PET-OMat-S (machine-learned potential) predicts that Nb$_4$Co$_3$Ni in Amm2, orthorhombic (remark: without LO-TO splitting) has a top zone-centre optical mode of 238 1/cm. r²SCAN predicts that Co2Al3 in P-3m1 (-1% biaxial strain in the (11-20) plane) has a strain perpendicular to the (11$\bar{2}$0) plane of 0.656 %.